[r2SCAN molecular dynamics] (2×1)-reconstructed Si(100) surface with each dimer bearing one H and one OH, the latter always on the same side of the row, and then 3.4 × 10¹⁴ cm⁻² of Cl put in place of OH, recoil ejection of Cl from the surface, topmost Cl, bonded to 1 surface Si atom, initial velocity along the outward normal, 1.18 nm² supercell, T = 0 K (remark: not checked against measurements): outward kinetic energy left to the Cl once it has escaped (estimated after a recoil of 5.035 eV) = 0.10 eV, outward kinetic energy left to the Cl once it has escaped (estimated after a recoil of 6.065 eV) = 1.40 eV
[r2SCAN molecular dynamics] initially bare TiN(100), then modified (N replaced by 3 Cl: 2.8 per nm²), recoil ejection of Cl from the surface, momentum imparted along the outward normal to the topmost atom, Cl, held to the surface by 2 Cl-Ti bonds, 0.71 nm² surface cell at 0 K (remark: not checked against measurements; the fragment may still share charge with the slab where its flight was stopped): outward kinetic energy left to the Cl once it has escaped (estimated after a recoil of 6.832 eV) = 0.03 eV